DFT results

When a LuBiO3(111) slab (No. 15) (terminated by a half layer of O, with Bi beneath) is calculated with DFT (r2SCAN), the displacement of surface oxygen atoms away from the middle of the slab is -0.13 Å. When a La6Sn3O2(103) slab (No. 139) (Sn-terminated, with 2 La beneath) is calculated with DFT (r2SCAN), the displacement of surface tin atoms away from the middle of the slab is -0.28 Å. We ran DFT (r2SCAN) on a Eu2Cu(SO4)2(TeO3)2(010) slab (No. 2) (O-terminated, with O and EuSO2Te beneath) and found that its displacement of surface oxygen atoms away from the middle of the slab is -0.18 Å. We ran r2SCAN+rVV10 on an osmium tetrabromide(011) slab (No. 61) (Br-terminated, with Br, OsBr3 and OsBr3 beneath) and found that its displacement of surface bromine atoms away from the middle of the slab is 0.04 Å. When a SrHf(BO3)2(0001) slab (No. 148) (terminated by a half layer of Sr, with BO3 beneath) is calculated with DFT (r2SCAN), the displacement of surface strontium atoms away from the middle of the slab is -0.71 Å. We ran DFT (r2SCAN) on a dinickel silicide(001) slab (No. 62) (Ni-terminated, with Si beneath) and found that its displacement of surface nickel atoms away from the middle of the slab is -0.15 Å. We ran DFT (r2SCAN) on the (110) surface of LaAuZn3 (Cmcm) (ending in Zn over 2 Zn) and found that its displacement of surface zinc atoms away from the middle of the slab is -0.16 Å. When an Y2Cu2In(201) slab (No. 127) (Cu-terminated, with Y beneath) is calculated with DFT (r2SCAN), the displacement of surface copper atoms away from the middle of the slab is -0.23 Å. When the (001) surface of CaPtGa (Pnma) (ending in Ca over Pt) is calculated with DFT (r2SCAN), the displacement of surface calcium atoms away from the middle of the slab is 0.00 Å. When the (001) surface of Ca4YS5 (I4/mmm) (ending in CaS over CaS and YS) is calculated with DFT (r2SCAN), the displacement of surface sulfur atoms away from the middle of the slab is 0.03 Å and the displacement of surface calcium atoms away from the middle of the slab is -0.08 Å. We ran DFT (r2SCAN) on an Al2SnS4(010) slab (No. 66) (terminated by a half layer of Sn, with S beneath) and found that its displacement of surface tin atoms away from the middle of the slab is -0.57 Å. We ran DFT (r2SCAN) on an orthorhombic yttrium molybdate(010) slab (No. 60) (terminated by 2 O, with 2 O, Mo and 2 Mo beneath) and found that its displacement of surface oxygen atoms away from the middle of the slab is -0.01 Å. We ran DFT (r2SCAN) on a L12 trinickel aluminide(111) slab (Ni3Al-terminated, with Ni3Al beneath) and found that its displacement of surface aluminum atoms away from the middle of the slab is 0.05 Å and its displacement of surface nickel atoms away from the middle of the slab is -0.06 Å. We ran DFT (r2SCAN) on a WRu6Al5(001) slab (No. 65) (terminated by a half layer of Al, with 3 Ru beneath) and found that its displacement of surface aluminum atoms away from the middle of the slab is -0.21 Å. When a BaGe(AsO4)2(001) slab (No. 12) (terminated by a half layer of Ba, with O beneath) is calculated with DFT (r2SCAN), the displacement of surface barium atoms away from the middle of the slab is -0.35 Å. We ran DFT (r2SCAN) on the (001) surface of AgGeTaO5 (C2/c) (ending in half a plane of AgGeO over O) and found that its displacement of surface silver atoms away from the middle of the slab is 0.27 Å, its displacement of surface germanium atoms away from the middle of the slab is -0.48 Å and its displacement of surface oxygen atoms away from the middle of the slab is 0.87 Å. We ran DFT (r2SCAN) on a silver indium molybdate(10-12) slab (No. 164) (terminated by O (out of MoO4), with MoO3 (out of MoO4) and AgIn beneath) and found that its displacement of surface oxygen atoms away from the middle of the slab is 0.09 Å. We ran DFT (r2SCAN) on a Co5Al4Ge(101) slab (No. 123) (CoAl-terminated, with CoAl and CoGe beneath) and found that its displacement of surface aluminum atoms away from the middle of the slab is -0.11 Å and its displacement of surface cobalt atoms away from the middle of the slab is -0.13 Å. We ran DFT (r2SCAN) on a ScRhO3(10-1) slab (No. 14) (terminated by a half layer of O, with Sc beneath) and found that its displacement of surface oxygen atoms away from the middle of the slab is -0.11 Å. When the (100) surface of C7H3NO4Pb (P21/c) (ending in half a plane of H over H) is calculated with r2SCAN+rVV10, the displacement of surface hydrogen atoms away from the middle of the slab is -0.10 Å. We ran DFT (r2SCAN) on the (111) surface of Ba2Pt3O8 (C2/m) (ending in O over PtO) and found that its displacement of surface oxygen atoms away from the middle of the slab is -0.45 Å. We ran r2SCAN+rVV10 on a zinc-blende aluminum antimonide(100) slab (terminated by a half layer of Al, with Sb beneath) and found that its displacement of surface aluminum atoms away from the middle of the slab is -1.65 Å. We ran DFT (r2SCAN) on a BiSc6S4(130) slab (No. 63) (terminated by a half layer of Bi, with Sc beneath) and found that its displacement of surface bismuth atoms away from the middle of the slab is 0.28 Å. We ran DFT (r2SCAN) on a stannite-type copper cobalt tin selenide(001) slab (terminated by a half layer of Cu, with 2 Se beneath) and found that its displacement of surface copper atoms away from the middle of the slab is -1.22 Å.